Calculated properties

monoclinic Zr2Au3Al2 (C2/m, monoclinic) by DFT-r2SCAN => shear modulus G 63.3 GPa, elastic modulus (E) 165 GPa, Poisson ratio (ν) 0.30, crystal density 10.8 g/cm³, B 140 GPa, universal elastic anisotropy (AU) 0.21
cubic TiVWCr (F-43m, cubic) by DFT-r2SCAN => shear modulus G 72.1 GPa, elastic modulus (E) 191 GPa, Poisson ratio (ν) 0.33, crystal density 9.70 g/cm³, B 185 GPa, universal elastic anisotropy (AU) 0.35
tetragonal BiPd2F11 (I4/mcm, tetragonal) by DFT-r2SCAN => shear modulus G 38.6 GPa, elastic modulus (E) 101 GPa, Poisson ratio (ν) 0.30, crystal density 5.30 g/cm³, B 85.1 GPa, universal elastic anisotropy (AU) 0.61
BaCaMg2Rh (P4/mmm) by DFT-r2SCAN => shear modulus G 18.9 GPa, elastic modulus (E) 48.4 GPa, Poisson ratio (ν) 0.28, crystal density 3.69 g/cm³, B 36.4 GPa, universal elastic anisotropy (AU) 0.90
orthorhombic Pd3Pt2Zn (Cmmm, orthorhombic) by DFT-r2SCAN => shear modulus G 61.5 GPa, elastic modulus (E) 168 GPa, Poisson ratio (ν) 0.36, crystal density 14.5 g/cm³, B 203 GPa, universal elastic anisotropy (AU) 0.74
monoclinic Ge(BF4)2 (C2, monoclinic) by r²SCAN+rVV10 => shear modulus G 15.4 GPa, elastic modulus (E) 38.7 GPa, Poisson ratio (ν) 0.26, crystal density 3.20 g/cm³, B 25.8 GPa, universal elastic anisotropy (AU) 0.97
orthorhombic Eu2GeB2O8 (Pbcn, orthorhombic) by DFT-r2SCAN => shear modulus G 72.4 GPa, elastic modulus (E) 184 GPa, Poisson ratio (ν) 0.27, crystal density 6.16 g/cm³, B 128 GPa, universal elastic anisotropy (AU) 0.21
tetragonal CuIn2Se4 (I-4, tetragonal) by r²SCAN+rVV10 => shear modulus G 13.8 GPa, elastic modulus (E) 37.1 GPa, Poisson ratio (ν) 0.34, crystal density 5.61 g/cm³, B 38.8 GPa, universal elastic anisotropy (AU) 1.1
monoclinic GaVO3 (P21/m, monoclinic) by r²SCAN+U => shear modulus G 60.0 GPa, elastic modulus (E) 153 GPa, Poisson ratio (ν) 0.27, crystal density 4.93 g/cm³, B 97.6 GPa, universal elastic anisotropy (AU) 2.7
hexagonal La3IrIn5 (P-62m, hexagonal) by DFT-r2SCAN => shear modulus G 38.2 GPa, elastic modulus (E) 95.7 GPa, Poisson ratio (ν) 0.25, crystal density 8.14 g/cm³, B 64.7 GPa, universal elastic anisotropy (AU) 0.26
monoclinic Mg8PdGa2 (C2/m, monoclinic) by DFT-r2SCAN => shear modulus G 27.2 GPa, elastic modulus (E) 69.4 GPa, Poisson ratio (ν) 0.27, crystal density 3.37 g/cm³, B 51.0 GPa, universal elastic anisotropy (AU) 0.88
tetragonal HgZnTe2 (P-4m2, tetragonal) by r²SCAN+rVV10 => shear modulus G 17.9 GPa, elastic modulus (E) 47.6 GPa, Poisson ratio (ν) 0.33, crystal density 6.93 g/cm³, B 47.6 GPa, universal elastic anisotropy (AU) 0.84
C4H8Br2CdO4Pb2 (P-1) by r²SCAN+rVV10 => shear modulus G 8.3 GPa, elastic modulus (E) 21.8 GPa, Poisson ratio (ν) 0.32, crystal density 4.67 g/cm³, B 17.9 GPa, universal elastic anisotropy (AU) 3.1
tetragonal Y2ScGa9 (P4/mmm, tetragonal) by DFT-r2SCAN => shear modulus G 40.4 GPa, elastic modulus (E) 103 GPa, Poisson ratio (ν) 0.27, crystal density 6.38 g/cm³, B 75.1 GPa, universal elastic anisotropy (AU) 0.00
hexagonal V5Ge3 (P63/mcm, hexagonal) by DFT-r2SCAN => shear modulus G 89.2 GPa, elastic modulus (E) 216 GPa, Poisson ratio (ν) 0.21, crystal density 6.85 g/cm³, B 123 GPa, universal elastic anisotropy (AU) 0.32
Cu2Sc2Ge4O13 (P21/m) by DFT-r2SCAN => shear modulus G 44.2 GPa, elastic modulus (E) 114 GPa, Poisson ratio (ν) 0.28, crystal density 4.51 g/cm³, B 76.7 GPa, universal elastic anisotropy (AU) 1.1